DFT results

slab model of the monoclinic ZrO2 (-111) surface (P21/c, free-standing, 6 cation layers), with 2 H2O taken up on each face, doped with 1 Ge for Zr per 44 Å² cell, dopants in the outermost cation layer by one-shot HSE06 on r2SCAN+rVV10 orbitals and geometries (remark: not checked against measurements) -> solution energy (rutile GeO2 consumed, monoclinic ZrO2 formed) 0.444 eV per Ge